Simulation summary

Crystal  Space group  Theory  Calculated direct band gap [eV]
Sr2CrUO6  P21/c  HSE06 hybrid DFT  3.85